Compound; Space group; Method; Calculated band gap [eV]
GaBiO3; R-3c; HSE06@PBE; 3.63
Na3In2F5; I4/mmm; HSE06; 2.15